We ran DFT-LDA on GeO2 (P-3m1) (remark: doubtful: it includes the strain energy of another functional's geometry) and found that its ΔE relative to the rutile structure is 178.5 meV atom⁻¹.